Computed values

## gas-phase dissociative ionization e⁻ + TaCl3(OEt) → TaCl3 + OEt⁺ (rearranged) + 2 e⁻
ωB97M-V//ωB97X-D3(BJ) results
remark: not checked against measurements; a ground state's spin is unsure; spin-contaminated
0 K thermochemical limit for the reaction: 10.69 eV

## gas-phase reaction TeCl(NHtBu) → TeCl + NHtBu
a collision-limit estimate on PBE0-D3(BJ) results
remark: not checked against measurements; spin-orbit coupling is treated only roughly
upper limit of log10 k∞ (k∞ in s⁻¹) at 200 °C: -5.4
upper limit of log10 k∞ (k∞ in s⁻¹) at 300 °C: -1.2
upper limit of log10 k∞ (k∞ in s⁻¹) at 400 °C: 1.8

## gas-phase dissociative electron attachment e⁻ + AlH2(OtBu) → AlH(OtBu)⁻ + H
PBE0-D3(BJ)//ωB97X-D3(BJ) results
remark: not checked against measurements
0 K thermochemical limit for the reaction: 2.31 eV

## x = 1.5 composition of a-SiOₓ modeled by Si44O66, reaction Si-Si + NH3 → Si-NH2 + H-Si of one molecule with one Si-Si bond, at one 2.36 Å bond picked for a low product, with the attacked Si bonded to 2 O and 2 Si, and the leaving Si to 2 O and 2 Si at angles of 97°, 115° and 117° to the bond
rev-vdW-DF2 on r2SCAN+rVV10 geometries results
remark: barely checked against measurements; the glass is a bond-switching model; other bonds change too; probably about 0.2 eV too low, to judge by coupled cluster on molecules
transition state energy E_TS (referenced to the free gas and pristine glass): 2.70 eV
barrier height from the molecule's lowest-energy configuration adjacent to the bond: 3.37 eV

## pseudomorphic Pt/θ-TaN(0001) with a clean, Ta-terminated substrate
rev-vdW-DF2 results
remark: the same calculation in r2SCAN+rVV10 missed its lab check on wetting
energy per atom to add ML 1, referenced to strain-free bulk metal (negative if wetting): -1.47 eV
formation energy per atom of monolayer 2 relative to the unstrained bulk metal: 0.11 eV
formation energy per atom of monolayer 3 relative to the unstrained bulk metal: 0.28 eV
change in surface energy on adding the first monolayer, relative to the bulk metal: -3.16 J/m2

## N_O in amorphous In-Ga-Zn-O (In:Ga:Zn = 2:1:2), parent site O, CN = 4: Zn (1.96 Å), In (2.10, 2.18, 2.33 Å)
HSE06 results
remark: a learned potential made the glass; not checked against measurements, and a related check on crystals missed; a single hole may be bound too weakly; one site in one model; may include the glass's own relaxation
(0/−1) charge transition level below the CBM: 0.52 eV
(0/−1) charge transition level above the VBM: 1.88 eV

## zinc blende AlN with Yb on 8.33% of the cation sites, stress-free, one quasi-random Al44Yb4N48 cell
GGA-PBEsol results
remark: not checked against measurements
ΔE relative to wurtzite: 56.0 meV per formula unit

## polar o-HfO2 with 6.25% of the cations replaced by Sc and 1.56% of the O sites left vacant as compensation, film orientation (111), -1% biaxial strain, Hf30Sc2O63 simulation cell, one quasi-random structure
GGA-PBEsol results
remark: not checked against measurements
direction-averaged clamped-strain static permittivity: 21.4
low-frequency dielectric constant along the growth direction at constant strain: 21.9
mean high-frequency relative permittivity: 5.10
long-axis (a) static dielectric constant, strain-clamped: 19.2
κ along b (static, fixed strain): 23.0
static dielectric tensor component ε_33 at fixed strain, with 3 along the polar axis c: 22.0